RPBE on r2SCAN+rVV10 geometries predicts that single Pt atom on freestanding monolayer h-BN with a divacancy (remark: not checked against measurements; assumes that the spin changes freely; leaving the opening costs more) has a permeation barrier across the sheet, referenced to the landing site of 0.34 eV.